Calculated properties

r2SCAN+rVV10 predicts that Sn2GeO6 (P321) has a magnetic moment of 0.0 μB/atom.
r2SCAN+rVV10 gives Ti2Bi2N (R-3m) a magnetic moment of 0.0 μB/atom.
r2SCAN+rVV10 gives Sr3Ge2Si2Te (I-42m) a magnetic moment of 0.0 μB/atom.
r2SCAN0 predicts that Mg16SnSi7O32 (Cm) has a magnetic moment of 0.0 μB/atom.
r2SCAN+U predicts that Bi7Ni4AsO24 (P2/c) (remark: the magnetic order is undecided) has a magnetic moment of 0.0 μB/atom.
DFT (r2SCAN) predicts that BaLaPd4GeSi3 (P4/mbm) has a magnetic moment of 0.0 μB/atom.
r2SCAN+U gives Co5O6(OH)4 (Pnma) a magnetic moment of 0.0 μB/atom.
DFT (r2SCAN) predicts that Mo2SiC (P63/mmc) has a magnetic moment of 0.0 μB/atom.
r2SCAN+rVV10 gives KYGeS3 (Pnma) a magnetic moment of 0.0 μB/atom.
r2SCAN+rVV10 gives AlSi4C4N (R3m) a magnetic moment of 0.0 μB/atom.
DFT (r2SCAN) gives Gd5Rh11 (P3m1) (remark: the magnetic order is undecided) a magnetic moment of 2.2 μB/atom.
DFT (r2SCAN) predicts that Mn4Fe3Ga2 (P-1) has a magnetic moment of 0.0 μB/atom.
r2SCAN+rVV10 predicts that palmierite-type Ba3Nb2O8 (R-3m) has a magnetic moment of 0.0 μB/atom.
hybrid DFT (HSE06) predicts that MnZrN2 (Pnma) has a magnetic moment of 0.0 μB/atom.
DFT (r2SCAN) gives ThAgAsO (P4/nmm) a magnetic moment of 0.0 μB/atom.
r2SCAN+rVV10 predicts that PbTiO4 (Cmmm) has a magnetic moment of 0.0 μB/atom.